Calculated properties

DFT (r2SCAN) gives Ta2Nb2C3 (space group R-3m) an E_form of -0.7 eV per atom. MS-B86bl predicts that In2PAs (space group P-6m2) (remark: doubtful: it includes the strain energy of another functional's geometry) has an E_form of 0.1 eV per atom.